Simulation summary

crystal  system  method  remark  stable charge q between the valence and conduction band edges of a-InGaZnO4 [e]
interstitial H near the interface of amorphous SiO2 on amorphous InGaZnO4 (model 2)  0.1 Å into the amorphous InGaZnO4 from interface 1, bonded to 1 O at charge +1, bonded to 1 In + 1 Zn at charge -1  r2SCAN  one site in one model; shallow levels aren't counted  1